First-principles data

formula & space group & functional & calculated min. direct gap [eV] \\
\hline
SrCu$_2$Se$_2$ & I4/mmm & HSE06 & 1.732 \\